DFT results

r2SCAN predicts that an O atom (bonded to 4 Zn; 3.10 Å from the defect) at an O vacancy holding two H (charge 0; as two H on metals; the missing O was bonded to 2 Ga and 1 Zn; nearest metals Ga at 1.8 Å, Zn at 2.0 Å, Ga at 2.8 Å, Zn at 3.2 Å and Zn at 3.3 Å) in amorphous gallium zinc oxide with an atomic Ga:Zn ratio of 1:5 (remark: not checked against measurements; a learned potential made the glass; includes a lasting rearrangement of the glass; with the core hole its sign may differ) has an initial-state O 1s binding-energy shift (relative to its element's mean in the defect-free film) of 0.23 eV and an initial-state O 1s binding-energy shift (relative to the same atom without the defect) of -0.06 eV.
PBEsol ΔSCF on r2SCAN+rVV10 geometries gives a surface O atom (bonded to H and Zn; accepting 2 H bonds from O; 0.6 Å above the adsorbate-free surface's top heavy atom) beside intact adsorbed HCOOH on hydroxylated wurtzite ZnO(0001), with 5.6 bridging OH per nm² (coverage 0.92 per nm²) (remark: the slab has an unscreened polarization field; the slab's own field lowers the top's lines by roughly 0.2 eV against the substrate's; at best metastable, as a reacted form is lower; a bond of the surface opens) a core-level O 1s binding energy (from the vacuum level of the adsorbate-free surface, calibrated to one measured line) of 534.79 eV and a core-level O 1s binding-energy shift (relative to the substrate's own line) of 1.27 eV.